According to G0W0@ωB97X-D3(BJ)//ωB97X-D3(BJ), gaseous Si2Cl6 (name: hexachlorodisilane (HCDS)) (remark: not checked against measurements) has a binding energy of occupied level 11 (counted from the highest, with levels of like energy grouped) of 25.7 eV and a binding energy of occupied level 12 (counted from the highest, with levels of like energy grouped) of 26.7 eV.